First-principles data

At the PBEsol, Reuss's bound at 300 K level, Hg₂CeCa (Fm-3m) shows a Reuss bulk modulus at 300 K by PBEsol of 51 GPa.
According to r2SCAN, Sc2Pt3Si2 (Pbam) (wavelength: 633, thickness: 10) has a least plasma energy over polarisations of 1.23 eV, a reflectance at 633 nm of 52 %, a plasmonic quality −ε1/ε2 at 633 nm of 0.00, a lightness L* of 77, a redness a* of 0.00 and a yellowness b* of 5.
At the r²SCAN+rVV10, harmonic level, cubic ZnLiSb shows a top of the phonon spectrum by r2SCAN of 337 cm⁻¹, a most imaginary phonon (negative, or 0 if there is none) by r2SCAN of 0 cm⁻¹, a lowest optical phonon at Γ (negative if imaginary) by r2SCAN of 155 cm⁻¹, a mean frequency of Sb's vibrations by r2SCAN of 114 cm⁻¹ and a root-mean-square displacement of Sb along one axis at 298 K by r2SCAN with dispersion forces of 0.101 Å.
According to r²SCAN+rVV10, TaCu₂AgS₄ (P-42m) has a shear modulus of 20 GPa and a Young's modulus of 51 GPa.